{"formula": "free-standing (001) slab of polar orthorhombic (Pca21) ZrO2 with 6 cation layers", "case": "spontaneous polarization along c, positive termination takes up 1 NH2⁻ and negative termination 1 H⁺, both per 27 Å²", "xc": "one-shot HSE06 on r2SCAN+rVV10 orbitals and geometries", "remark": "not checked against measurements; sensitive to the arrangement of H; the k-mesh can miss a band edge", "IE (positive polar face) [eV]": 5.88, "ionisation energy at the polarisation's negative face [eV]": 7.22, "electron affinity E_vac − E_C on the side with positive bound polarization charge [eV]": 1.19, "E_ea (negatively polarised face) [eV]": 2.53, "calculated bandgap (counting any surface states) [eV]": 4.7}
{"formula": "unsupported (110) nanosheet comprising 8 cationic layers of m-HfO2 (P21/c)", "case": "both in-plane lattice parameters strained by +1.5%, bare faces", "xc": "r2SCAN+rVV10", "remark": "not checked against measurements; the k-mesh can miss a band edge", "IP (average of both sides) [eV]": 6.15, "χ (mean of both faces) [eV]": 1.84, "calculated bandgap (counting any surface states) [eV]": 4.3}
{"formula": "free-standing (100) slab of polar orthorhombic (Pca21) Hf0.5Zr0.5O2 with 5 cation layers", "case": "polarization along the c axis, alternating Hf/Zr layers, bare surfaces", "xc": "HSE06 on r2SCAN+rVV10 geometries", "remark": "not checked against measurements; the k-mesh can miss a band edge", "IE (positive polar face) [eV]": 8.19, "ionisation energy at the polarisation's negative face [eV]": 8.31, "electron affinity E_vac − E_C on the side with positive bound polarization charge [eV]": 3.10, "E_ea (negatively polarised face) [eV]": 3.22, "calculated bandgap (counting any surface states) [eV]": 5.1}
{"formula": "freestanding (001)-oriented rutile TiO2 (P42/mnm) film 10 cation layers thick", "case": "2×2 periodicity, 4 × (oxygen exchanged for NH) on each of the two faces per 84 Å² cell", "xc": "r2SCAN+rVV10", "remark": "the same calculation in HSE06 missed its lab check; sensitive to the arrangement of H; the k-mesh can miss a band edge", "E_vac − E_VBM(bulk) averaged over both surfaces [eV]": 5.63}